First-principles data

[r²SCAN] Al3AuPd2Hf3 [P-62m, no. 189]: Re(ε) at 633 nm = 0.64, dielectric loss factor ε″ at 633 nm wavelength = 23